Calculated properties

Q: What does DFT (PBE) give for Ga2AlAs3 (Imm2)?
A: The a-axis lattice constant is 4.071 Å, the unit-cell parameter b is 12.21 Å and the c is 5.755 Å.

Task: estimate the PBE+D3(BJ) result for an isolated sheet of WTeSe (Pm) (3 layers).
Answer: average nearest-neighbor distance 2.620 Å, thickness t measured between outermost atomic centres 17.18 Å and average layer spacing d_avg 6.599 Å

Task: estimate the DFT (PBEsol) result for K2SeS2 (Cmc21).
Answer: formation energy from the elements -0.83 eV per atom

Task: estimate the r2SCAN meta-GGA result for Cd2MgZnS3Te (Pm).
Answer: volume per atom 25.5 A^3/atom

Q: What does PBE+D3(BJ) give for an isolated sheet of GaSe (P-6m2) (3 layers)?
A: The cleavage energy Ecl is 0.30 J/m2.

Task: estimate the PW91 result for a neutral vacant Co site in LiCoAs (P4/nmm) (24-atom cell, from the pure elements) (remark: doubtful: it includes the strain energy of another functional's geometry).
Answer: ΔEf 0.72 eV

Q: What does DFT (PBE) give for Zn substituting for In (site 1 of 2) in ScIn2Al3N6 (P3m1) (1 in 6) (remark: doubtful)?
A: The net spin magnetisation per cell is 0.114 Bohr magnetons and the highest spin moment of any atom is 0.034 Bohr magnetons.

Q: What does DFT (PBEsol) give for the (10-10) face of Ga3PAs2 (P63mc) (6.8 Å film)?
A: The computed band gap is 1.05 eV.

Task: estimate the DFT (PBE) result for the (111) face of L12 Fe3Ni (6.2 Å film).
Answer: γ_surf 2.12 J/m2

Task: estimate the DFT (PBE) result for a neutral vacant O site (next to 1 Hf and 2 Ru) in HfRu2IrO8 (Pmmm) (24-atom cell).
Answer: mean radial displacement of the defect's first coordination shell (positive outward) -0.007 Å and largest host-atom relaxation distance 0.119 Å

Task: estimate the DFT (PBEsol) result for a neutral vacant Sc site in TlScS2 (P63/mmc) (under +1% of biaxial strain in the (0001) plane, 32-atom cell).
Answer: mean radial displacement of the defect's first coordination shell (positive outward) 0.010 Å and largest host-atom relaxation distance 0.657 Å

Q: What does DFT (PBEsol) give for Zn8S5Se3 (P3m1)?
A: The computed widest gap in the density of states around EF is 1.402 eV and the computed E_LUMO − E_HOMO is 1.402 eV.